DFT results

We ran Boltzmann equation in r2SCAN+U on CrTiSbO₆ (space group P4₂nm) and found that its proportion of κ_lat due to intermode phonon tunnelling at 300 K (Boltzmann transport, r²SCAN+U) is 2.11 % and its mean phonon Γ/ω (r2SCAN+U, 300 K) is 1.0 %.

When Y5SiSe4 (space group I4/m) is calculated with r2SCAN, the lowest principal value of ρe-ph at 300 K from r2SCAN with any correction for spin-orbit interaction is 20.11 micro-ohm cm.